Calculated properties

Compound; System; Theory; Remark; Solution energy (taking up monoclinic ZrO2 and giving off monoclinic HfO2) [eV per Zr]; Unsigned change in vacuum-level step relative to the undoped film [eV]
unsupported (001) nanosheet comprising 6 cationic layers of m-HfO₂ (P21/c); p(2×1), clean surfaces, 1 Zr on Hf sites per 53 Å², dopants in the central layers; PBEsol on r²SCAN+rVV10 geometries; not checked against measurements; 0.000; 0.01